{"compound": "ScCo2Ga3", "space_group": "Cmcm", "method": "HISS", "average DOS within approximately ±0.4 eV of the Fermi level [states/eV per atom]": 0.313}
{"compound": "Mg2Pb2Se3Te", "space_group": "#1", "system": "(010) facet, 8.3 Å thick film", "method": "r2SCAN+SOC", "remark": "doubtful: it includes the strain energy of another functional's geometry", "surface energy σ [J/m²]": 0.29}